DFT results

At the r2SCAN meta-GGA level, LiLa(CO3)2 in C2/c shows a volumetric mass density of 3.90 g/cm3, a decomposition energy (negative if stable) of -19 meV atom⁻¹ and a cohesive energy per atom of 6.10 eV/atom.
According to the study of adsorption in HSE06+D4 (starting from r2SCAN's structures), the (010) surface of InGaSeS2 in Cmc21 has a ΔE_ads(CO) at the HSE06-D4 level of -0.05 eV.